Calculated properties

low-density a-InGaZnO4 model with ρ = 5.24 g·cm⁻³, O atom (bonded to 2 Ga and 1 Zn; 3.89 Å from the defect) at interstitial H (charge -1; as a hydroxyl; nearest metals Zn at 2.3 Å, Zn at 2.6 Å, In at 2.9 Å, In at 3.0 Å and In at 3.3 Å) by DFT-r2SCAN (remark: not checked against measurements; a learned potential made the glass; metals trap two of the electrons, and in HSE06 such forms are almost never as stable as charge +1; without the cell's charged background, about 0.2 eV higher per unit of positive charge; with the core hole its sign may differ) → O 1s binding energy shift in the initial-state approximation, relative to the O mean in the pristine film 0.44 eV, change in the atom's initial-state O 1s binding energy on introducing the defect 0.22 eV